formula	space group	system	method	remark	result	measured
hexagonal CdTe	-	(10-10) surface plane, 12.1-Å-thick slab	WC	-	electron affinity 4.21 eV	CdTe (zinc blende, F-43m): electron affinity = 4.3 eV
ZrSiGe2O8	P2/m	-	PBE	-	atomic volume 10.2 A^3/atom	-
NiGe	-	(100) film, about 8 Å thick, with Si for the outermost Ge	PBE	-	electron work function 4.77 eV	-
ordered Si0.5Ge0.5O2	Cmmm	(100) surface plane, 9.2-Å-thick slab	PBE	-	surface energy per unit area 1.10 J m-2	-
ZrSnS4	P2/m	sheet, 1 layer	PBEsol	-	calculated lowest direct bandgap 0.812 eV	-
PtNiSi2 (platinum nickel silicide)	Pmn21	(100) surface plane, 5.2-Å-thick slab	PET-OMat-S (machine-learned potential)	-	surface energy per unit area 1.47 J m-2	-
ZrTiP2Cl2	-	Ga_Ti in a sheet, sublattice concentration 1/6	LDA	doubtful: it includes the strain energy of another functional's geometry	energy of substitution 2.47 eV	-
TiCrN2 (titanium chromium nitride)	P4/mmm	-	PBE	-	magnetic moment 0.63 μ_B/atom	-
BaMn2P2 (barium manganese phosphide)	I4/mmm	C_P, sublattice concentration 1/10	r2SCAN	-	electronic density of states near the Fermi level (within about 0.4 eV) 0.533 states/eV per atom; spin polarization near the Fermi level -30.36 %; M_tot per cell 16.38 Bohr magnetons; maximum local spin moment 1.680 Bohr magnetons	-
GeBi2Te4	-	sheet, under +1% of biaxial strain in its plane	r2SCAN	doubtful	E_vac − E_VBM 5.41 eV	-
NbCo3	P63/mmc	(0001) surface, 4.1 Å film	PBEsol	doubtful: it includes the strain energy of another functional's geometry	surface energy per unit area 2.89 J m-2	-
layered α-LiAlO2	-	(11-20) surface plane, 5.6-Å-thick slab	PBEsol	-	surface energy per unit area 2.10 J m-2	-
Sr2CuO4 (strontium copper oxide)	I4/mmm	-	r2SCAN	-	electronic density of states near the Fermi level (within about 0.2 eV) 0.407 states/eV per atom	-
Tl3Br2I	P-6m2	-	PBEsol	-	Θ_D (elastic) 92.72 K	-
HfSnSO3	Cm	-	PBE	-	m_h* (harmonic average over directions) 1.668 m_0	-
VWCN	R3m	-	PET-MAD-S 1.6 (machine-learned potential)	-	atomic volume 9.7 A^3/atom	-